DFT results

[DFT-r2SCAN] ZrPt2Zn3 intermetallic (P6/mmm): real permittivity ε′ at 633 nm = -3.7, imaginary relative permittivity (2nk) at 633 nm = 16
[DFT-r2SCAN] B2 Ru5 Si1 Y2 (P4/mbm): volume-specific absorption cross-section σ_abs/V of a small sphere in H₂O (400–700 nm) = 13 μm²/μm³, volume-specific absorption cross-section σ_abs/V of a small sphere in H₂O (700–1350 nm) = 7.5 μm²/μm³